When the reaction Si-O + HBr → Si-Br + H-O of one molecule with one Si-O bond in amorphous-phase Hf2Si2O5N2 (at one 1.67 Å bond picked as typical, with the attacked Si bonded to 2 O and 2 N, and the leaving O to 2 Si at an angle of 129° to the bond) is calculated with PBE0-D3(BJ) on r²SCAN+rVV10 geometries (remark: barely checked against measurements; a learned potential made the glass; other bonds change too; probably about 0.2 eV too low, to judge by coupled cluster on molecules; the search is unsure in glasses with a metal; the highest of 2 saddles), the reaction barrier measured from the free molecule and the empty glass is 1.90 eV.